DFT results

Compound	Symmetry	System	Method	Remark	Result
OH-terminated m-HfO2(-111) (terminal OH: 2.3 nm⁻², bridging OH: 2.3 nm⁻²)	-	surface O atom (bonded to H and Hf, and to Ta of the adsorbate; 0.1 Å above the adsorbate-free surface's top heavy atom) beside the adsorbed product of the step O-H* + Ta(NMe2)5 → O-Ta(NMe2)4* + HNMe2, coverage 0.76 per nm²	HSE06 ΔSCF on r2SCAN+rVV10 geometries	its lab check passed, but had no case like this; the product may have lower forms	O 1s binding energy (referenced to the vacuum level of the adsorbate-free surface, calibrated to one measured line) 536.57 eV; O 1s core-level shift with respect to the substrate line 1.38 eV
MgZnO2	Pmc21	Mn on Zn's site, an ordered alloy	r2SCAN with HSE06 band edges	such peaks were too low in GaN; this method missed its lab check on levels	PL peak position for radiative electron capture by the +1 charge state 0.82 eV
ZrO2(-111) (monoclinic, hydroxylated, bridging OH at 4.5 nm⁻²)	-	C atom (in C6H17HfN2O; bonded to 3 H and C; one of 2 alike) of the adsorbed product of the step O-Hf(NEtMe)3* + H2O → O-Hf(NEtMe)2(OH)* + HNEtMe (earlier: Hf(NEtMe)4 binds at O-H and loses NEtMe as HNEtMe), coverage 0.75 per nm²	HSE06 ΔSCF on r2SCAN+rVV10 geometries	not checked against measurements; the product may have lower forms	C 1s core-level shift (CLS) relative to the C atom with 3 H and one C as nearest neighbors in the free Hf(NEtMe)4 molecule -0.81 eV
bare Ir(111)	-	ordered monolayer of the alcohol C10H5F17O (R-OH → RO* + ½ H2, R = 1H,1H,2H,2H-perfluorodecyl), 2.62 molecules per nm², 1 per cell	r2SCAN+rVV10 on rev-vdW-DF2 geometries	not checked against measurements	substrate workfunction (WF) before SAM deposition 5.65 eV
O_i near the a-HfO2/a-InGa3Zn2O8 interface	-	2.5 Å into the amorphous HfO2 from interface 1, bonded to 2 Hf + 1 O at charge +2, bonded to 3 Hf + 1 Zn at charge -2	TASK	one site in one model; a metastable level in HSE06; the glass itself may hold the carrier; the defect moves or rebonds away from this site; its depth differs with its charge; the same calculation in HSE06 missed its lab check	E_t − E_v (+2/+1), a-InGa3Zn2O8 0.54 eV
interstitial H near the interface of SiO2 on the polar faces of Al0.25Ga0.75N	-	2.6 Å into the Al0.25Ga0.75N from interface 2, the N face, (000-1), of Al0.25Ga0.75N against SiO2, bonded to 1 N at charge +1, bonded to 3 Al at charge -1, Fermi level at the VBM of Al0.25Ga0.75N, against H2 molecules	DFT (r2SCAN)	one site in one model; the H stays a proton, with its electrons on the stack's own atoms; not checked against measurements	formation energy (q = 0) 2.12 eV
single aluminum adatom at the B-type step edge, with its triangular microfacet, on zinc (0001)	-	-	r2SCAN+rVV10	this method missed its lab check on barriers; the adatom is metastable, as it's lower once it enters or rearranges the surface; probably depends on the cell's size	upper-terrace surface diffusion activation energy, hop mechanism 0.099 eV; saddle-point energy for step descent by exchange relative to the terrace-diffusion saddle point -0.082 eV
the reaction CH3I* → CH3* + I* on Si-terminated Mo5Si3(110)	-	-	rev-vdW-DF2	this method missed its lab check	intrinsic activation energy of the surface step, from the adsorbed reactant 0.72 eV; apparent activation barrier, referenced to the gas-phase reactant -0.20 eV
α-quartz SiO2(10-10) surface with 7.6 vicinal Si-OH groups per nm²	-	etch step (*O)SiF3 + H2O(g) → *OH + SiF3(OH)(g) (H2O breaking the last Si-O back bond; once the site has reacted with 2 HF), 1.31 nm² cell	transition-state theory on HSE06-D3(BJ)//r2SCAN+rVV10	r2SCAN+rVV10 missed its lab check on barriers	log10 reaction rate (s⁻¹ per free site, from gas, 1 Torr, 25 °C) -9.1; log10 reaction rate (s⁻¹ per free site, from gas, 1 Torr, 250 °C) -4.7; log10 reaction rate (s⁻¹ per free site, from gas, 1 Torr, 600 °C) -2.3; log10(k/s⁻¹) for barrier crossing from the adsorbed state at 25 °C -8.4; log10(k/s⁻¹) for barrier crossing from the adsorbed state at 250 °C 0.2; log10(k/s⁻¹) for barrier crossing from the adsorbed state at 600 °C 4.8
GaN	-	arsenic–hydrogen complex (As(N)–H(i)), charge 0, spin 1/2, about Cs symmetry, nucleus: N with 4 Ga at 1.93 to 1.95 Å, 4.75 Å from the atom with the most spin, mean of 2 alike	hybrid DFT (HSE06)	this charge is never the stable one	¹⁴N A-tensor eigenvalue of smallest magnitude 4.78 MHz; intermediate-magnitude principal value of the ¹⁴N hyperfine tensor 4.80 MHz; largest-magnitude principal value of the ¹⁴N hyperfine tensor 5.97 MHz; core-polarization correction to the ¹⁴N Fermi-contact hyperfine coupling -0.29 MHz
aqueous H2O2 + Si(OH)3(OIn(OH)2(H2O)) reaction that gives In(OH)2(OOH)(H2O) + Si(OH)4	-	undissociated molecules at 1 mol/L in pure water, no explicit solvent	PBE0-D3(BJ)/SMD//B3LYP-D4	checked against only a few measurements	ΔG of reaction (25 °C) 25.5 kJ mol⁻¹
gas-phase dissociative ionization e⁻ + Zr(OMe)4(OMe2) → Zr(OMe)4⁺ + Me2O + 2 e⁻	-	-	B2GP-PLYP-D3(BJ)//ωB97X-D3(BJ)	not checked against measurements	thermodynamic energy threshold E_thr at 0 K 9.51 eV
acid hydrolysis by H3O⁺ of the Si–H bond of the silicon model cluster SiH2(SiH3)–H in water	-	3 further explicit waters, etchant at 1 mol/L, direct path with no adduct	r2SCAN-D4/SMD//B3LYP-D4	this method missed its lab check; probably too high, as the hydronium must stay beside the bond	G(reactant complex) − G(separated reactants) at 25 °C 33.0 kJ mol⁻¹; Gibbs free energy of activation for Si–O bond formation, Si–H bond cleavage and 2 H transfers at 25 °C relative to the separated reactants 119.5 kJ mol⁻¹
clean Ge0.875Sn0.125(001)-(2×1) surface, pseudomorphically strained to Ge (−1.9% strain)	-	reaction SiH3CH3(g) → SiH2CH3* + H* (dissociative adsorption) at the two atoms of one dimer (bare Ge and bare Ge), 2.56 nm² cell	r2SCAN+rVV10	one random arrangement of the alloy	R(Si-Ge) in the transition-state geometry, new bond 2.76 Å; R(H-Ge) in the transition-state geometry, new bond 1.65 Å; d(Si–H) at the TS (bond cleaved) 1.80 Å; lower bound on the TS imaginary frequency 303 1/cm
H at an O vacancy site in amorphous In Ti oxide with In and Ti in the atomic ratio 5:1	-	-	DFT (r2SCAN)	a learned potential made the glass; not checked against measurements; leaves out levels buried in the valence band; some of its traps are shallow in r2SCAN, and may ionise in a larger cell	standard deviation over sites of the occupied Kohn-Sham defect level, charge -1 0.21 eV
Rh(111) with no preadsorbed species	-	band of the umbrella of CH3 bonded to Al (one mode per cell) at the reacting site after the step AlMe3 → AlMe2* + Me*, 1.0 nm² cell	r2SCAN+rVV10	such values missed their lab check in r2SCAN+rVV10; the product may have lower forms	ν̃_harm 1192 1/cm; ω_harm (D in place of H) 936 1/cm